First-principles data

formula & space group & case & functional & remark & isotropic ³³S hyperfine constant [MHz] & dipolar part T of the ³³S hyperfine tensor (A∥ = A_iso + 2T) [MHz] \\
\hline
ZB gallium arsenide & - & pair made of a S dopant on an As site and a Ga-site vacancy, charge -1, spin 1/2, about Cs symmetry, nucleus: S with 3 Ga at 2.37 Å, part of the defect, 3.93 Å from the atom with the most spin & r2SCAN on HSE06 geometries & the isotropic part lacks core polarization & 0.13 & 0.36 \\
monoclinic ZrO2 & P21/c & S on O's site, charge +1, spin 1/2, on the O site with 3 Zr at a mean 2.09 Å, about C1 symmetry, nucleus: S with 2 O at 2.34 to 2.60 Å and 4 Zr at 2.45 to 2.94 Å, part of the defect and with the most spin & r2SCAN on HSE06 geometries & this charge is never the stable one; the isotropic part lacks core polarization & 50.1 & 56.2 \\